DFT results

[PBEsol] cubic Au₃N (gold(I) nitride) (No. 221): VRH Poisson's ratio = 0.408, longitudinal wave speed cL in a polycrystal = 3.393 km s⁻¹, transverse wave speed cT in a polycrystalline solid = 1.337 km s⁻¹, θD from elastic constants = 168.9 K
[PBEsol] cubic NaCdCl₃ (No. 221): VRH Poisson's ratio = 0.346, longitudinal wave speed cL in a polycrystal = 4.190 km s⁻¹, transverse wave speed cT in a polycrystalline solid = 2.035 km s⁻¹, θD from elastic constants = 226.7 K
[PET-OMAD-S+D3(BJ) (machine-learned potential)] monoclinic Sb₃GaSe₄Te₂ (No. 8): VRH Poisson's ratio = 0.333
[HISS+SOC] cubic La₃CoSn (No. 221): VRH Poisson's ratio = 0.281, longitudinal wave speed cL in a polycrystal = 3.665 km s⁻¹, transverse wave speed cT in a polycrystalline solid = 2.021 km s⁻¹, θD from elastic constants = 217.2 K
[PBEsol] cubic Mg₂PbO₄ (No. 227): VRH Poisson's ratio = 0.334, longitudinal wave speed cL in a polycrystal = 5.639 km s⁻¹, transverse wave speed cT in a polycrystalline solid = 2.818 km s⁻¹, θD from elastic constants = 411.6 K
[PBEsol] orthorhombic WMoIrPt (No. 47): VRH Poisson's ratio = 0.258, longitudinal wave speed cL in a polycrystal = 5.630 km s⁻¹, transverse wave speed cT in a polycrystalline solid = 3.215 km s⁻¹, θD from elastic constants = 433.5 K
[PBEsol] orthorhombic ZrRuNiZn (No. 47): VRH Poisson's ratio = 0.320, longitudinal wave speed cL in a polycrystal = 5.521 km s⁻¹, transverse wave speed cT in a polycrystalline solid = 2.840 km s⁻¹, θD from elastic constants = 390.9 K
[PBEsol] cubic MgScPtRh (No. 216): VRH Poisson's ratio = 0.374, longitudinal wave speed cL in a polycrystal = 4.538 km s⁻¹, transverse wave speed cT in a polycrystalline solid = 2.039 km s⁻¹, θD from elastic constants = 273.1 K
[PET-OMAD-S (machine-learned potential)] cubic vanadium carbide: VRH Poisson's ratio = 0.241, longitudinal wave speed cL in a polycrystal = 9.316 km s⁻¹, transverse wave speed cT in a polycrystalline solid = 5.441 km s⁻¹, θD from elastic constants = 872.9 K; vs measured: Poisson's ratio = 0.22 (cubic)
[HSE06] cubic ScCuCoGa (No. 216): VRH Poisson's ratio = 0.368, longitudinal wave speed cL in a polycrystal = 5.088 km s⁻¹, transverse wave speed cT in a polycrystalline solid = 2.324 km s⁻¹, θD from elastic constants = 324.5 K
[PBEsol] cubic K₂YRuO₆ (No. 225): VRH Poisson's ratio = 0.272, longitudinal wave speed cL in a polycrystal = 7.101 km s⁻¹, transverse wave speed cT in a polycrystalline solid = 3.971 km s⁻¹, θD from elastic constants = 549.8 K
[PBEsol] orthorhombic ScMgLa₂ (No. 25): VRH Poisson's ratio = 0.270, longitudinal wave speed cL in a polycrystal = 3.424 km s⁻¹, transverse wave speed cT in a polycrystalline solid = 1.923 km s⁻¹, θD from elastic constants = 209.2 K
[PBEsol] cubic Ba₂RuGaO₆ (No. 225) (remark: not the ground state): VRH Poisson's ratio = 0.272, longitudinal wave speed cL in a polycrystal = 6.298 km s⁻¹, transverse wave speed cT in a polycrystalline solid = 3.522 km s⁻¹, θD from elastic constants = 502.8 K
[PBEsol] LiTcF6 (Fm-3m): VRH Poisson's ratio = 0.287, longitudinal wave speed cL in a polycrystal = 4.171 km s⁻¹, transverse wave speed cT in a polycrystalline solid = 2.279 km s⁻¹, θD from elastic constants = 309.8 K
[PBEsol] trigonal CoNi₃Cu₈ (No. 164): VRH Poisson's ratio = 0.327, longitudinal wave speed cL in a polycrystal = 5.528 km s⁻¹, transverse wave speed cT in a polycrystalline solid = 2.805 km s⁻¹, θD from elastic constants = 421.4 K
[HSE06] HfZr3CN3 (Pm-3m): VRH Poisson's ratio = 0.216, longitudinal wave speed cL in a polycrystal = 7.728 km s⁻¹, transverse wave speed cT in a polycrystalline solid = 4.651 km s⁻¹, θD from elastic constants = 668.2 K
[PET-OMAD-S (machine-learned potential)] rhombohedral ZrOs (No. 166): VRH Poisson's ratio = 0.302, longitudinal wave speed cL in a polycrystal = 4.921 km s⁻¹, transverse wave speed cT in a polycrystalline solid = 2.619 km s⁻¹, θD from elastic constants = 338.0 K
[PBEsol] cubic Sr₂TiAlO₆ (No. 225): VRH Poisson's ratio = 0.249, longitudinal wave speed cL in a polycrystal = 7.844 km s⁻¹, transverse wave speed cT in a polycrystalline solid = 4.535 km s⁻¹, θD from elastic constants = 667.5 K
[PBEsol+D3(BJ)] cubic BaRaCaSeO₆ (No. 216): VRH Poisson's ratio = 0.252, longitudinal wave speed cL in a polycrystal = 5.688 km s⁻¹, transverse wave speed cT in a polycrystalline solid = 3.275 km s⁻¹, θD from elastic constants = 454.1 K
[PBEsol] HfTaWMo (Pmmm): VRH Poisson's ratio = 0.376, longitudinal wave speed cL in a polycrystal = 4.329 km s⁻¹, transverse wave speed cT in a polycrystalline solid = 1.931 km s⁻¹, θD from elastic constants = 252.1 K
[r2SCAN] MnCo5Pt2 (I4/mmm): VRH Poisson's ratio = 0.289, longitudinal wave speed cL in a polycrystal = 5.139 km s⁻¹, transverse wave speed cT in a polycrystalline solid = 2.798 km s⁻¹, θD from elastic constants = 399.3 K
[LDA] Mo (molybdenum): VRH Poisson's ratio = 0.309, longitudinal wave speed cL in a polycrystal = 6.616 km s⁻¹, transverse wave speed cT in a polycrystalline solid = 3.478 km s⁻¹, θD from elastic constants = 469.0 K; vs measured: Poisson's ratio = 0.3, longitudinal speed of sound = 6250 m/s, or 6.25 km/s (298 K), transverse speed of sound = 3505 m/s, or 3.505 km/s (293 K), Debye temperature = 460 K (bcc)
[PBEsol] PdRh2Zn (I-4m2): VRH Poisson's ratio = 0.327, longitudinal wave speed cL in a polycrystal = 5.441 km s⁻¹, transverse wave speed cT in a polycrystalline solid = 2.758 km s⁻¹, θD from elastic constants = 385.2 K
[r2SCAN] monoclinic Ga₂SnTe₄ (No. 12): VRH Poisson's ratio = 0.276, longitudinal wave speed cL in a polycrystal = 2.497 km s⁻¹, transverse wave speed cT in a polycrystalline solid = 1.389 km s⁻¹, θD from elastic constants = 142.5 K